Computed values

| Crystal | Space group | Method | Energy separation between the two highest valence bands [eV] |
|---|---|---|---|
| BaAs2Se4 | Cc | r²SCAN+rVV10 | 0.23 |
| Rb3Y3TiSe8 | R-3m, rhombohedral | r²SCAN+rVV10 | 0.00 |
| CsZn2SbBr8 | R-3 | r²SCAN+rVV10 | 0.00 |
| paraelectric SBT | I4/mmm, tetragonal | r²SCAN | 0.00 |